First-principles data

With PET-OMat-S (machine-learned potential), we obtain for ordered PbSn0.5Ge0.5Cl4 (P2/m) an average volume per atom of 27.7 Å³ per atom.

Calculations on a (010) slab of alpha-LiBO2 (6.6 Å thick film) with AM05 yield an electron affinity (EA) of 0.64 eV.